First-principles data

| Formula | Space group | Case | Method | Remark | Result |
|---|---|---|---|---|---|
| tetragonal Ir-Ni compound Ir5Ni | P4/mmm, #123 | - | PBEsol+SOC | - | density of states N(E) averaged over approximately E_F ± 0.2 eV 1.058 states/eV per atom |
| MoAlSi | P3212 | on the lattice of TaAlSi | HSE | - | density of states N(E) averaged over approximately E_F ± 0.2 eV 0.460 states/eV per atom |
| tetragonal strontium nickel silicide (SrNiSi) | P4/nmm, #129 | - | BEEF-vdW | - | density of states N(E) averaged over approximately E_F ± 0.2 eV 0.661 states/eV per atom |
| tetragonal Si3CGe2 | I-4m2, #119 | - | HSE12s | - | density of states N(E) averaged over approximately E_F ± 0.2 eV 0.023 states/eV per atom |
| L12 TiCo3 | Pm-3m, #221 | +2.4% equibiaxial strain in (110) | LAK | doubtful | density of states N(E) averaged over approximately E_F ± 0.2 eV 0.662 states/eV per atom; Fermi-surface average of v_F 2.944 10⁵ m/s; degree of spin polarisation around E_F -87.48 %; max. atomic spin moment m_s 1.476 Bohr magnetons |
| tetragonal palladium nickel germanide (PdNiGe) | P4/nmm, #129 | - | r2SCAN-L | - | density of states N(E) averaged over approximately E_F ± 0.2 eV 0.171 states/eV per atom |
| orthorhombic Hf-Rh-Pt compound HfRhPt | Imm2, #44 | - | AM05 | - | density of states N(E) averaged over approximately E_F ± 0.2 eV 0.917 states/eV per atom; Fermi-surface average of v_F 2.954 10⁵ m/s |
| hexagonal scandium zinc carbide (Sc3ZnC) | P6_3/m, #176 | lattice fixed to that of Sc3ZnO | PBEsol+U | - | density of states N(E) averaged over approximately E_F ± 0.2 eV 0.708 states/eV per atom |
| cubic nickel aluminum germanide (NiAlGe) | F-43m, #216 | +0.8% [110] uniaxial strain | r2SCAN+SOC | - | density of states N(E) averaged over approximately E_F ± 0.2 eV 0.332 states/eV per atom; Fermi-surface average of v_F 9.100 10⁵ m/s; total energy per atom referenced to zero strain 0.440 meV/atom; uniaxial normal stress (compression negative) 1.277 GPa |
| tetragonal niobium titanium carbide (NbTiC2) | P4/mmm, #123 | lattice fixed to that of ZrTiC2 | r2SCAN-L | - | density of states N(E) averaged over approximately E_F ± 0.2 eV 0.361 states/eV per atom; Fermi-surface average of v_F 5.773 10⁵ m/s |
| tetragonal Pt-Ga-Ag-Zn compound PtGaAgZn | P4mm, #99 | - | GGA-PBEsol | - | density of states N(E) averaged over approximately E_F ± 0.2 eV 0.328 states/eV per atom; C11 173.7 GPa; C12 69.31 GPa; C13 101.3 GPa; C33 128.9 GPa; C44 -9.10 GPa |
| chi-WCo3 | - | -1% [0001] uniaxial strain | BEEF-vdW | - | density of states N(E) averaged over approximately E_F ± 0.2 eV 0.604 states/eV per atom; degree of spin polarisation around E_F -30.89 %; max. atomic spin moment m_s 0.397 Bohr magnetons; total energy per atom referenced to zero strain 1.745 meV/atom; uniaxial normal stress (compression negative) -4.670 GPa |
| orthorhombic Ga4NAs3 | Pmm2, #25 | lattice fixed to that of Ga4NP3 | DFT-LDA | - | density of states N(E) averaged over approximately E_F ± 0.2 eV 0.040 states/eV per atom |
| TaMoS3Te | P3m1 | - | GW (G0W0 from PBE) | - | density of states N(E) averaged over approximately E_F ± 0.2 eV 0.400 states/eV per atom |
| Mg2Pt | I4/mcm | on the lattice of Mg2Ni | BEEF-vdW | - | density of states N(E) averaged over approximately E_F ± 0.2 eV 0.261 states/eV per atom |
| hexagonal Ba-Au-Sn compound BaAuSn | P6_3/mmc, #194 | +0.75% equibiaxial strain in (11-20) | r²SCAN | - | density of states N(E) averaged over approximately E_F ± 0.2 eV 0.959 states/eV per atom; total energy per atom referenced to zero strain 0.423 meV/atom; mean in-plane stress (negative in compression) 0.324 GPa |
| Ba2CuZn | R3m | at 4.5 GPa | rev-vdW-DF2 | - | density of states N(E) averaged over approximately E_F ± 0.2 eV 0.881 states/eV per atom; Fermi-surface average of v_F 3.514 10⁵ m/s |
| hexagonal Au-Cu-In compound Au3Cu2In | P-6m2, #187 | - | AM05 | doubtful | density of states N(E) averaged over approximately E_F ± 0.2 eV 0.256 states/eV per atom |
| monoclinic Ca-Ni-Zn-Al compound CaNi3ZnAl | P2/m, #10 | - | optB88-vdW | - | density of states N(E) averaged over approximately E_F ± 0.2 eV 0.547 states/eV per atom |
| tetragonal ruthenia | P4_2/mnm, #136 | +1.5% equibiaxial strain in (110) | WC | - | density of states N(E) averaged over approximately E_F ± 0.2 eV 0.595 states/eV per atom |
| Rh4TiAl5 | P4/mmm | - | HSE | - | density of states N(E) averaged over approximately E_F ± 0.2 eV 0.241 states/eV per atom |
| Y3Sc3PtSi2 | P-62m | - | DFT-LDA | - | density of states N(E) averaged over approximately E_F ± 0.2 eV 1.452 states/eV per atom |
| orthorhombic Y-Co-In compound YCoIn2 | Cmcm, #63 | - | SG4 | - | density of states N(E) averaged over approximately E_F ± 0.2 eV 0.777 states/eV per atom |
| Sc2Ni2Si | Immm | -2.25% biaxial strain in the (001) plane, other dimensions held | HSE12s | - | density of states N(E) averaged over approximately E_F ± 0.2 eV 0.498 states/eV per atom; total energy per atom referenced to zero strain 17.36 meV/atom; mean in-plane stress (negative in compression) -8.573 GPa |
| orthorhombic molybdenum tantalum niobium carbide (Mo2TaNbC4) | Pmmm, #47 | - | HSE | - | density of states N(E) averaged over approximately E_F ± 0.2 eV 0.384 states/eV per atom |
| cubic Mg-Hf-Ni compound MgHfNi4 | F-43m, #216 | - | LAK | - | density of states N(E) averaged over approximately E_F ± 0.2 eV 0.726 states/eV per atom |
| beta-MoGe2 | I4/mmm | - | MS-PBEl | - | density of states N(E) averaged over approximately E_F ± 0.2 eV 0.178 states/eV per atom; Fermi-surface average of v_F 4.089 10⁵ m/s |
| tetragonal titanium gallium antimonide (Ti2GaSb3) | P-4m2, #115 | lattice fixed to that of Zr2GaSb3 | SCAN | - | density of states N(E) averaged over approximately E_F ± 0.2 eV 0.513 states/eV per atom |
| orthorhombic Au-Cu compound Au3Cu5 | Cmmm, #65 | at 6 GPa | PBEsol+D3 | - | density of states N(E) averaged over approximately E_F ± 0.2 eV 0.264 states/eV per atom |
| tetragonal Ta-Nb-Mo compound Ta2NbMo3 | P4/mmm, #123 | - | r²SCAN | - | density of states N(E) averaged over approximately E_F ± 0.2 eV 0.627 states/eV per atom; Drude plasma energy ħω_p averaged over directions 7.774 eV; basal-plane Drude plasma energy ħω_p 7.998 eV; intraband plasma energy for polarisation parallel to the c axis 7.306 eV; mean ρ_0 × λ over crystal directions 7.158 10⁻¹⁶ Ω m²; ρ_0λ within the basal plane 6.827 10⁻¹⁶ Ω m² |
| cubic Cu-Cd compound Cu3Cd | Pm-3m, #221 | - | r2SCAN+rVV10+SOC | - | density of states N(E) averaged over approximately E_F ± 0.2 eV 0.273 states/eV per atom |
| LaRhP | P63/mmc | - | SCAN | doubtful: the average over energy may be far from the value at the Fermi level itself, and can even change the other way | density of states N(E) averaged over approximately E_F ± 0.2 eV 0.811 states/eV per atom |